Computed values

1. C₄H₁₂AlLi (P2₁/c): r2SCAN+rVV10 magnitude of the Al quadrupole coupling constant 2.97 MHz, highest pure quadrupole resonance frequency of aluminum 0.862 MHz